First-principles data

At the HSE06 level, a defect pair of an Al atom occupying a Hf lattice site and a F interstitial (Al<sub>Hf</sub>–F<sub>i</sub>) in baddeleyite-type hafnium(IV) oxide (charge -1, spin 1/2, about C1 symmetry, nucleus: Hf with 7 O at 2.08 to 2.28 Å and 1 F at 2.12 Å, 2.19 Å from the atom with the most spin) (remark: this charge is never the stable one; the isotropic part lacks core polarization) shows an isotropic ¹⁷⁷Hf hyperfine coupling a of -22.6 MHz and an axial ¹⁷⁷Hf hyperfine coupling b (A∥ = a + 2b) of -0.94 MHz.